Calculated properties

1. stannite Cu<sub>2</sub>CdSiTe<sub>4</sub> (I-42m): LDA theoretical VBM–CBM gap 0.27 eV
2. ScVO<sub>4</sub> (scandium vanadium oxide) (Cmcm): PBEsol (remark: doubtful) harmonic average of the effective mass of holes over crystal directions 1.921 mₑ
3. Ga<sub>5</sub>BSb<sub>6</sub> (Pmm2): PBEsol (remark: without LO-TO splitting) ω<sub>max</sub>(Γ) 519 1/cm
4. C54 TiGe<sub>2</sub> (Fddd), biaxially strained by +0.5% in the (001) plane: PBEsol+DMFT theoretical VBM–CBM gap 0.00 eV [measured: unstrained TiGe2 (Fddd): band gap 0 eV (metallic, no gap)]